Computed values

formula	space group	case	functional	remark	result
Sc$_{2}$GeO$_{4}$	Fd$\bar{3}$m	4 GPa	BEEF-vdW	-	V/N 13.2 Å³/atom
CaPt$_{4}$Ag	F$\bar{4}$3m	-	r2SCAN	-	V/N 17.9 Å³/atom
BaVI$_{4}$	P2/m	-	PBEsol	-	calculated energy gap 0.86 eV
ScBi$_{2}$O$_{4}$Cl	P4/mmm	-	r2SCAN	-	bulk modulus K 84 GPa
La$_{3}$Au$_{3}$Bi$_{2}$AsH$_{3}$	R3	-	HSEsol	-	calculated energy gap 0.78 eV
Pb$_{3}$Sc$_{2}$O$_{6}$	I4/mmm	-	HSE06	-	formation energy per atom -2.07 eV atom⁻¹
La$_{4}$Sc$_{4}$Ge$_{4}$CN	Cmmm	+1.6% uniaxial strain parallel to [100]	r2SCAN	-	D(E) averaged from about 0.4 eV below to about 0.4 eV above E$_{F}$ 0.492 states/eV per atom; strain energy 3.128 meV/atom; uniaxial tensile stress (negative in compression) 2.819 GPa
C13H10N4O5	C2	-	r²SCAN+rVV10	doubtful: it includes the strain energy of another functional's geometry	formation energy per atom -0.18 eV atom⁻¹